Calculated properties

At the r²SCAN level, cubic LiCdAuSn (F4̄3m) shows an enthalpy of formation of -0.25 eV/atom.
According to PET-OMat-S (machine-learned potential), trigonal HfMoN₂ (P3̄m1) has an enthalpy of formation of -0.89 eV/atom.
According to MACE-MPA-0 (machine-learned potential), orthorhombic SnCoH₃ (Cmcm) has an enthalpy of formation of 0.11 eV/atom.
At the SCAN level, monoclinic HfMo₂N₃ (C2/m) (33% unlike-species pairs, C2/m ordering) (remark: doubtful: it includes the strain energy of another functional's geometry) shows an enthalpy of formation of -0.86 eV/atom.